formula & case & theory & result \\
\hline
[ZrCl₂(OH)₃(H₂O)]− in water & singlet state, octahedral geometry & B3LYP-D4/C-PCM with 12 explicit outer waters & mean Zr–Cl bond distance 2.632 Å; mean bond length ⟨Zr–OH⟩ 2.019 Å; mean Zr–O(water) bond distance 2.269 Å; number of solute–outer water hydrogen bonds with the solute as donor 3; no. of H-bonds accepted from outer H₂O 8 \\
[ZrCl₅(H₂O)]− in water & singlet state, octahedral geometry & B3LYP-D4/C-PCM with 12 explicit outer waters & mean Zr–Cl bond distance 2.486 Å; mean Zr–O(water) bond distance 2.157 Å; number of solute–outer water hydrogen bonds with the solute as donor 2; no. of H-bonds accepted from outer H₂O 6 \\